Formula	Symmetry	Functional	Electron work function [eV]
AlHf2 (10-10) surface	P6_3/mmc, no. 194	DFT (r2SCAN)	3.67
GaMo5 (10-13) surface	P-3m1, no. 164	DFT (r2SCAN)	4.21